Simulation summary

* Co2SbAs (P-6m2): r²SCAN current spin polarization (I_maj − I_min)/(I_maj + I_min) 0.0 %
* tetragonal Y7Ru2N4 (I4/mmm): r²SCAN+rVV10 current spin polarization (I_maj − I_min)/(I_maj + I_min) 0.0 %, rms Fermi velocity 5.18 10⁵ m/s, minimum plasma frequency over all directions 0.91 eV, ρλ figure of merit 22.5 10⁻¹⁶ Ω m², resistivity × electron MFP, best axis 15.5 10⁻¹⁶ Ω m², resistivity scaling figure of merit ρ_0 × λ (worst axis) 212.3 10⁻¹⁶ Ω m²
* orthorhombic La4Pt3Si (Pmn2_1): r²SCAN current spin polarization (I_maj − I_min)/(I_maj + I_min) 0.0 %, minimum plasma frequency over all directions 1.23 eV, largest plasma energy ħω_p along any direction 1.94 eV, ρλ figure of merit 46.6 10⁻¹⁶ Ω m², resistivity × electron MFP, best axis 31.3 10⁻¹⁶ Ω m², resistivity scaling figure of merit ρ_0 × λ (worst axis) 66.9 10⁻¹⁶ Ω m²
* tetragonal La5Sn3 (I4/mcm): r²SCAN current spin polarization (I_maj − I_min)/(I_maj + I_min) 15 %, minimum plasma frequency over all directions 1.32 eV, largest plasma energy ħω_p along any direction 2.63 eV, ρλ figure of merit 37.2 10⁻¹⁶ Ω m², resistivity × electron MFP, best axis 21.8 10⁻¹⁶ Ω m², resistivity scaling figure of merit ρ_0 × λ (worst axis) 57.6 10⁻¹⁶ Ω m²
* tetragonal YB2C2 (P4/mbm): r²SCAN+rVV10 current spin polarization (I_maj − I_min)/(I_maj + I_min) 0.0 %, rms Fermi velocity 7.76 10⁵ m/s, minimum plasma frequency over all directions 5.23 eV, ρλ figure of merit 14.9 10⁻¹⁶ Ω m², resistivity × electron MFP, best axis 13.9 10⁻¹⁶ Ω m², resistivity scaling figure of merit ρ_0 × λ (worst axis) 15.4 10⁻¹⁶ Ω m²
* PtAg3 (Pm-3m): r²SCAN current spin polarization (I_maj − I_min)/(I_maj + I_min) 0.0 %
* V3B4 (Immm): r²SCAN current spin polarization (I_maj − I_min)/(I_maj + I_min) 0.0 %, minimum plasma frequency over all directions 4.62 eV, largest plasma energy ħω_p along any direction 5.24 eV, average resistivity–mean free path product 9.7 10⁻¹⁶ Ω m², resistivity × electron MFP, best axis 8.1 10⁻¹⁶ Ω m², resistivity scaling figure of merit ρ_0 × λ (worst axis) 10.8 10⁻¹⁶ Ω m²
* CrB-type YGe (Cmcm): r²SCAN current spin polarization (I_maj − I_min)/(I_maj + I_min) 0.0 %, minimum plasma frequency over all directions 2.02 eV, largest plasma energy ħω_p along any direction 5.71 eV, ρλ figure of merit 18.4 10⁻¹⁶ Ω m², lowest principal value of the ρλ tensor 8.3 10⁻¹⁶ Ω m², resistivity scaling figure of merit ρ_0 × λ (worst axis) 69.8 10⁻¹⁶ Ω m²